Simulation summary

gaseous PCl5, name: phosphorus pentachloride by G0W0@ωB97X-D3(BJ)//ωB97X-D3(BJ) => binding energy of occupied level 7, counted from the highest, with levels of like energy grouped 14.2 eV, binding energy of occupied level 8, counted from the highest, with levels of like energy grouped 16.2 eV, binding energy of occupied level 9, counted from the highest, with levels of like energy grouped 16.6 eV
isolated Mg atom adsorbed on the bare (10-10) facet of wurtzite ZnO by rev-vdW-DF2 (remark: the same calculation in r2SCAN+rVV10 missed its lab check on metal adatoms; the adatom is metastable, as it's lower once it enters or rearranges the surface) => E_ads (vs. isolated atom, negative = bound) -1.962 eV
cubic Ta (Im-3m, no. 229), random distribution of Rh on the Ta sublattice, concentration of 3.0 per 100 host sites by LDA on PBEsol geometries => DOS at EF 1.1 states/(eV atom)
InAlP2 (P-4m2), C on P's site by HSE06 + a hydrogenic model with r2SCAN's band mass (remark: not checked against measurements) => acceptor level (0/−1) above Ev 0.06 eV, acceptor level (0/−1) below Ec 2.21 eV
N adsorbed on clean Ir(100), coverage 10.2 nm⁻², 1.18 nm^2 surface supercell by r2SCAN+rVV10 (remark: a rebuilt layer, which a real surface needn't reach; from a provisional projection) => N-Ir ICOHP (avg.), added N attached to 3 Ir -5.05 eV, mean N-Ir bond order (ICOBI) for added N bonded to 3 Ir 0.69
gas-phase ligand exchange between PtCl2(CO)2 and GeH4 to form PtHCl(CO)2 and GeH3Cl by transition-state theory with Eckart tunneling on PBE0-D3(BJ)//ωB97X-D3(BJ) (remark: not checked against measurements) => base-10 logarithm of the limiting high-pressure rate constant k∞ in cm³ molecule⁻¹ s⁻¹ at 100 °C -27.3, base-10 logarithm of the limiting high-pressure rate constant k∞ in cm³ molecule⁻¹ s⁻¹ at 200 °C -24.4, base-10 logarithm of the limiting high-pressure rate constant k∞ in cm³ molecule⁻¹ s⁻¹ at 300 °C -22.4, base-10 logarithm of the limiting high-pressure rate constant k∞ in cm³ molecule⁻¹ s⁻¹ at 400 °C -21.0
perovskite CaTiO3:Zn,La (1 Zn_Ti + 2 La_Ca per 8 f.u.), most stable configuration found, fully relaxed cell, P1 symmetry by DD-PBE0 on r2SCAN+rVV10 geometries (remark: not checked against measurements) => calculated bandgap energy 3.34 eV
V_As–H pair near the Al2O3/In0.5Ga0.5As(001) heterointerface, cation-terminated substrate, 4.9 Å from interface 1 into the In0.5Ga0.5As, whose upper (001) face is cation-terminated and abuts Al2O3 by HISS (remark: one site in one model; a metastable level in HSE06; the same calculation in HSE06 missed its lab check) => thermodynamic charge transition level ε(+2/+1) referenced to the In0.5Ga0.5As valence band maximum 0.74 eV, thermodynamic charge transition level ε(+1/0) referenced to the In0.5Ga0.5As valence band maximum 0.30 eV